DFT results

MgPtPdAu [Pmmm], Pb substitutional on Mg (Pb_Mg), substitution level 1/8 | PET-OMAD-S (machine-learned potential) | substitution energy: 1.41 eV
monoclinic As2Te3 | r2SCAN+rVV10 | computed largest gap near E_F: 0.532 eV | computed HOMO-LUMO gap: 0.532 eV; vs measured: band gap = 1.0 eV (monoclinic, 0 K)
CuAsO4 [C2/c], neutral Cu on the As site (Cu_As), 36-atom supercell, elemental reference states | DFT-PBEsol | defect formation enthalpy ΔH_f: 6.15 eV
PdCu4Zn5 (110) surface [P4/mmm], 4.2 Å thick film | r2SCAN+D3(BJ) (remark: doubtful: the cells may differ in a second way, such as a distortion that only some of them made, so their differences needn't come from the stated change) | work function: 4.56 eV